Computed values

HfZrS2Te2 (space group P3m1) | PBE+D3(BJ) | bulk modulus B 33 GPa
In2AlP2Sb (space group Imm2) | PBEsol | bulk modulus B 62 GPa
In3Ga2AlN6 (space group Cm) | PET-OMat-S (machine-learned potential) | bulk modulus B 142 GPa
A15 Nb3Pt (space group Pm-3n) | PBE | bulk modulus B 206 GPa
GaAl5As2P4 (space group Cm) | PET-OMat-S (machine-learned potential) | bulk modulus B 91 GPa
HfSnSi2O8 (space group I-4m2) | PBEsol | bulk modulus B 217 GPa
RbCdF3 (space group Pm-3m) | PBE | bulk modulus B 55 GPa; vs experiment: bulk modulus 61.4 GPa (cubic perovskite, 298 K, adiabatic, from single-crystal elastic constants, ultrasonic pulse)
Li3TlSe3 (space group Pm-3m) | PBEsol | bulk modulus B 40 GPa
TiGe2O6 (space group C2) | MACE-MPA-0 (machine-learned potential) | bulk modulus B 24 GPa
SiGeC2O8 (space group P1) | MACE-MPA-0 (machine-learned potential) | bulk modulus B 58 GPa
Li2Na5AgO4 (space group C2/m) | MACE-MPA-0 (machine-learned potential) | bulk modulus B 40 GPa
LaYGeI2 (space group R3m) | MACE-MPA-0+D3(BJ) (machine-learned potential) | bulk modulus B 33 GPa
Mn3Cu2AuSn2 (space group Pm) | MACE-MPA-0 (machine-learned potential) | bulk modulus B 79 GPa
Zn2SiO4 (space group Pbam) | PBEsol | bulk modulus B 186 GPa
ordered In0.4Ga0.6Sb (space group Imm2) | PBEsol | bulk modulus B 47 GPa
ordered Al0.75In0.25Sb0.5As0.5 (space group Cmm2) | PBE+D3 | bulk modulus B 57 GPa
FePd (space group P63/mmc) | SevenNet-0 (machine-learned potential) | bulk modulus B 130 GPa
PtNiAl3 (space group P3m1) | SevenNet-0 (machine-learned potential) | bulk modulus B 137 GPa
NiZnInBi (space group P3m1) | MACE-MPA-0 (machine-learned potential) | bulk modulus B 57 GPa
ordered In0.8Ga0.2As (space group Imm2) | SevenNet-0 (machine-learned potential) | bulk modulus B 43 GPa
HfTiZr2Si4O16 (space group C2) | MACE-MPA-0 (machine-learned potential) | bulk modulus B 209 GPa
ordered Sc0.8Al0.1Ga0.1N (space group R-3m) | SevenNet-l3i5+D3(BJ) (machine-learned potential) | bulk modulus B 210 GPa
W3GeSi5 (space group Fmm2) | SevenNet-l3i5 (machine-learned potential) | bulk modulus B 222 GPa
Mo2ZrTi2N5 (space group C2/m) | PET-OMAD-S (machine-learned potential) | bulk modulus B 275 GPa
RuRhAl2 (space group P4/mmm) | PBEsol | bulk modulus B 215 GPa
ScInN2 (space group Pmmn) | LDA | bulk modulus B 208 GPa
In3AlGaP5 (space group Cm) | PET-MAD-S 1.6 (machine-learned potential) | bulk modulus B 69 GPa
Y3Sc4N7 (space group R3m) | PBEsol | bulk modulus B 191 GPa
AgAuCu2In8 (space group P422) | SevenNet-0 (machine-learned potential) | bulk modulus B 52 GPa
TaNb2C3 (space group R32) | PET-MAD-S 1.6 (machine-learned potential) | bulk modulus B 231 GPa
NaLi2Sb (space group P63mc) | LDA | bulk modulus B 28 GPa
ordered GaAs0.8Sb0.2 (space group Cm) | PET-OMAD-S+D3(BJ) (machine-learned potential) | bulk modulus B 65 GPa